[r2SCAN+rVV10] bare Co(0001), S atom (in F2S; bonded to 2 F, and to 3 Co of the surface) of reacted SF4 (split into F2S (on Co) and 2 × F (on Co)), coverage 1.19 per nm² (remark: other products may be lower): bond distance R(S–F) = 1.65 angstrom, distance from S to the nearest surface Co atom = 2.06 angstrom, maximum S–Co bond distance to the substrate = 2.68 angstrom, vertical offset Δz from the highest non-H atom of the pre-adsorption surface = 1.7 angstrom